Compound & Space group & Functional & Result \\
\hline
CoPd₂Se₄ & Imma, No. 74 & r2SCAN meta-GGA & lightness (L*) 77; CIELAB a* (+ red, − green) -1; CIE b* 3; metric chroma C*_ab 3 \\
BiIrZn & I4/mmm, No. 139 & r2SCAN meta-GGA & number of electrons in occupied 5d states per Ir atom 8.4; occupied Ir 5d band centre relative to E_F -2.62 eV; number of electrons in occupied 3d states per Zn atom 10; occupied Zn 3d band centre relative to E_F -7.57 eV; number of electrons in occupied 6s states per Bi atom 1.9; occupied Bi 6s band centre relative to E_F -11.19 eV \\
Fe₂NdSi₂ & I4/mmm, No. 139 & r2SCAN meta-GGA & ρλ along the worst axis 24.1 ×10⁻¹⁶ Ω m²; current spin polarisation P 81 % \\
AcO₄ScSr & I4mm, No. 107 & r2SCAN meta-GGA & zz component of the Sr electric-field-gradient tensor in its principal axis system -7.08 ×10²¹ V/m²; Sr quadrupolar asymmetry parameter η_Q 0.00; Sr quadrupolar coupling constant C_Q (absolute value) 52.2 MHz; highest zero-field quadrupole resonance frequency of the Sr nuclei 8.70 MHz; zz component of the Sc electric-field-gradient tensor in its principal axis system 4.42 ×10²¹ V/m²; Sc quadrupolar asymmetry parameter η_Q 0.00 \\
NiPtY₂ & P2₁/m, No. 11 & r2SCAN meta-GGA & ⟨V_Bader⟩(Y) 16.1 Å^3; ⟨V_Bader⟩(Ni) 23.6 Å^3; ⟨V_Bader⟩(Pt) 29.0 Å^3 \\
F₆KRb₂Y & Fm3̄m, No. 225 & r2SCAN meta-GGA & band gap pressure coefficient 124 meV/GPa; calculated derivative of the band gap with respect to ln V -4.39 eV; calculated a_V (lowest direct gap) -4.39 eV; inverse volume compressibility 35.3 GPa \\
PRu₂Sn & Pmmn, No. 59 & r2SCAN meta-GGA & lightness (L*) 72; CIELAB a* (+ red, − green) 2; CIE b* 1; metric chroma C*_ab 3 \\
Au₂CeLa₂Si₄Zn₂ & Immm, No. 71 & r2SCAN meta-GGA & heat of formation -0.76 eV/atom \\
CuLa₂P₄Rh₃ & P4̄m2, No. 115 & r2SCAN meta-GGA & Re ε_r at 633 nm wavelength -0.45; imaginary dielectric function ε_2(633 nm) 10 \\
HITeTi & R3m, No. 160 & HSE06 hybrid DFT & calculated band gap 1.49 eV \\
Ca₂CdIrO₆ & R3̄, No. 148 & r2SCAN meta-GGA & CBM effective mass 2.60 mₑ \\
LaMgSn2 & I-42m & r2SCAN meta-GGA & elastic stiffness constant C11 105 GPa; elastic stiffness constant C12 32.6 GPa; elastic stiffness constant C13 35.4 GPa; elastic stiffness constant C33 100 GPa; elastic stiffness constant C44 44.3 GPa; elastic stiffness constant C66 31.5 GPa \\
magnesium hafnate & Cmcm, No. 63 & HSE06 hybrid DFT & calculated band gap 4.59 eV \\
La8FeNi2 & C2/m & r2SCAN meta-GGA & elastic stiffness constant C11 41.3 GPa; elastic stiffness constant C12 17.8 GPa; elastic stiffness constant C13 17.5 GPa; elastic stiffness constant C22 45.2 GPa; elastic stiffness constant C23 10.2 GPa; elastic stiffness constant C33 51.2 GPa \\
AuSc₂Y & Cmcm, No. 63 & r2SCAN meta-GGA & heat of formation -0.47 eV/atom \\
CaCl₆K₂Pb & P2₁/c, No. 14 & r²SCAN+rVV10 & shortest Ca–Cl bond length 2.71 angstrom; shortest Pb–Cl bond length 2.87 angstrom; shortest K–Cl bond length 3.08 angstrom \\